{"formula": "orthorhombic Zr2Si3Te", "sg": "Cmcm", "xc": "r2SCAN+rVV10", "total magnetic moment per atom [Bohr magnetons per atom]": 0.0}
{"formula": "trigonal La2GaI2", "sg": "P-3m1", "xc": "r2SCAN+rVV10", "total magnetic moment per atom [Bohr magnetons per atom]": 0.0}
{"formula": "hexagonal LiAgO", "sg": "P-6m2", "xc": "r2SCAN", "total magnetic moment per atom [Bohr magnetons per atom]": 0.0}
{"formula": "orthorhombic BaNiSi", "sg": "Pnma", "xc": "r2SCAN+rVV10", "total magnetic moment per atom [Bohr magnetons per atom]": 0.0}
{"formula": "hexagonal Zr3Ti3PtBi2", "sg": "P-62m", "xc": "PBEsol", "total magnetic moment per atom [Bohr magnetons per atom]": 0.0}
{"formula": "AgAlSiTe4", "sg": "I-4", "xc": "r2SCAN+rVV10", "total magnetic moment per atom [Bohr magnetons per atom]": 0.0}
{"formula": "monoclinic KHg2ScO4", "sg": "C2/m", "xc": "r2SCAN", "total magnetic moment per atom [Bohr magnetons per atom]": 0.0}
{"formula": "monoclinic K2NbO3(OH)", "sg": "Pm", "xc": "r2SCAN", "total magnetic moment per atom [Bohr magnetons per atom]": 0.0}
{"formula": "tetragonal Pd2Be", "sg": "I4/mmm", "xc": "r2SCAN", "total magnetic moment per atom [Bohr magnetons per atom]": 0.0}
{"formula": "BaSnF6", "sg": "R-3", "xc": "r2SCAN+rVV10", "total magnetic moment per atom [Bohr magnetons per atom]": 0.0}
{"formula": "orthorhombic CaLaGaO4", "sg": "Pnma", "xc": "r2SCAN", "total magnetic moment per atom [Bohr magnetons per atom]": 0.0}
{"formula": "Li2NiGe3", "sg": "P63/mmc", "xc": "r2SCAN", "total magnetic moment per atom [Bohr magnetons per atom]": 0.0}